First-principles data

crystal, symmetry, system, observed, functional, remark, result
RbCs₃As₄H₄, No. 1, at a pressure of 2 GPa, -, HSE, -, longest distance from Cs to its first shell of neighbours 3.099 Å; change in volume -15.43 %
Ni₄ZrHf₂Sb₄, No. 121, -, -, GGA-PBEsol, -, formation energy -0.65 eV per atom
Rh₉Ta₂Zr, No. 164, -1% strain applied along the [112̄0] axis, -, HSE, -, calculated band gap 0.00 eV
Li₂KF₃, No. 71, "+1.6% biaxial strain parallel to (010), zero out-of-plane strain", -, HISS, -, "calculated smallest direct gap 10.45 eV; energy relative to the unstrained cell 2.062 meV/atom; mean in-plane stress, positive in tension 1.722 GPa"
PtMgLiSb, No. 216, -, -, r2SCAN+SOC, -, formation energy -0.64 eV per atom
GaIn₂Te₃, No. 164, under biaxial strain of +1% in the (0001) plane, -, SCAN, -, calculated band gap 0.00 eV
δ-AuSn, P63/mmc, "+2.4% biaxial strain in the (0001) plane, other dimensions held", "unstrained AuSn (B8_1, P63/mmc): band gap = 0 eV (a metal, no gap)", HSE, -, calculated band gap 0.00 eV
TaGaBa₂O₆, No. 225, -, -, MACE-MPA-0 (machine-learned potential), -, shear modulus (Hill average) 78.33 GPa; Young's modulus (Hill average) 199.3 GPa; elastic constant C11 214.7 GPa; elastic constant C12 111.1 GPa; elastic constant C44 103.4 GPa; Poisson's ratio (Hill average) 0.272
Ru₃HfSc₂Si₃, No. 38, -, -, GGA-PBEsol, -, formation energy -0.97 eV per atom
W₂Hf₂CN₂, No. 44, -, -, MACE-MPA-0 (machine-learned potential), -, formation energy -0.75 eV per atom
Cd₂SrK₂S₄, No. 12, -, -, SG4, -, electron effective mass 0.28 electron masses
V₂TiBaO₈, No. 164, -, -, PET-OMAD-S (machine-learned potential), without LO-TO splitting, highest zone-center phonon 956 cm⁻¹
GaCoCuSc, No. 216, -, -, WC, -, volume 13.6 Å³ per atom
WPbBaO₆, No. 149, -, -, MS1, -, volume 16.8 Å³ per atom
TlSbS₃, No. 36, -, -, rVV10, -, formation energy -0.26 eV per atom
Ge5SSe2Te2, Cm, -, -, r²SCAN, -, lattice constant a 7.677 Å; lattice constant b 4.014 Å; lattice constant c 16.35 Å; density 5.352 g/cm³; mean distance to the nearest neighbour 2.625 Å; β of the conventional cell 95.22 °